2H-CuAlO2 in P63/mmc, at 8 GPa by SCAN -> calculated energy band gap 2.38 eV
BO4V in I41/amd by DFT (r2SCAN) -> calculated energy band gap 1.34 eV